## Ba<sub>2</sub>HgF<sub>6</sub> [#164]
r²SCAN0, of the electrons alone, at long wavelengths results
birefringence: 0.006
refractive index: 1.582

## SrLa2O4 [I-42d]
r²SCAN, of the electrons alone, at long wavelengths results
birefringence: 0.021
refractive index: 2.133

## ScAl<sub>6</sub>N<sub>7</sub> [#173]
r²SCAN, of the electrons alone, at long wavelengths results
birefringence: 0.040
refractive index: 2.137

## Gd<sub>2</sub>Si<sub>2</sub>O<sub>7</sub> (gadolinium disilicate) [#227]
HSE06, on the structure from r²SCAN, of the electrons alone, at long wavelengths results
birefringence: 0.000
refractive index: 1.956

## Sr<sub>2</sub>Zr<sub>7</sub>O<sub>16</sub> [#148]
r²SCAN, of the electrons alone, at long wavelengths results
birefringence: 0.038
refractive index: 2.115

## RbBa<sub>2</sub>HfO<sub>4</sub>F [#140]
r²SCAN, of the electrons alone, at long wavelengths results
birefringence: 0.083
refractive index: 1.802

## Cr<sub>4</sub>Ti<sub>5</sub>GeO<sub>18</sub> [#1]
HSE06, on the structure from r²SCAN+U, of the electrons alone, at long wavelengths results
birefringence: 0.147
refractive index: 2.292

## rocksalt strontium monotelluride
r²SCANh, of the electrons alone, at long wavelengths results
birefringence: 0.000
refractive index: 2.268
lab value: refractive index 2.408 (at 589 nm)

## MnSi<sub>3</sub>P<sub>5</sub> [#1]
r²SCAN, of the electrons alone, at long wavelengths results
birefringence: 0.515
refractive index: 4.225

## CaAlB3O7 [P3m1]
r²SCAN, of the electrons alone, at long wavelengths results
birefringence: 0.004
refractive index: 1.754
lab value: CaAlB3O7 (johachidolite, Cmme): refractive index 1.717 (at 589 nm, single value)

## Ti<sub>2</sub>GeO<sub>6</sub> [#136]
r²SCAN, of the electrons alone, at long wavelengths results
birefringence: 0.195
refractive index: 2.442

## GaAlO3 [Cc]
r²SCAN, of the electrons alone, at long wavelengths results
birefringence: 0.037
refractive index: 1.639

## TeSe<sub>4</sub> [#9]
r²SCAN, of the electrons alone, at long wavelengths results
birefringence: 1.041
refractive index: 3.215

## pyrochlore lanthanum dititanate
HSE06, of the electrons alone, at long wavelengths results
birefringence: 0.000
refractive index: 2.244

## Pb<sub>3</sub>Bi<sub>2</sub>Te<sub>6</sub> [#166]
r²SCAN, of the electrons alone, at long wavelengths results
birefringence: 0.460
refractive index: 4.918

## NiTa<sub>2</sub>O<sub>6</sub> (nickel tantalate) [#150]
HSE06, on the structure from r²SCAN+U, of the electrons alone, at long wavelengths results
birefringence: 0.042
refractive index: 2.209